Calculated properties

When RbCs2K2F5 [C2/m] is calculated with r2SCAN+rVV10, the energy of mixing from RbK4F5 and RbCs4F5 in the C2/m structure is 16.27 meV/atom.